Computed values

formula, symmetry, theory, volume [Å³/atom]
Co3NP, Cmcm, PBEsol, 9.3